- Ba5P4 in Pnma, -0.8% uniaxial strain along [001]: PBEsol hole mass (harmonic mean over directions) 0.644 m_e, energy relative to the unstrained cell 0.377 meV/atom, uniaxial stress, positive in tension -0.462 GPa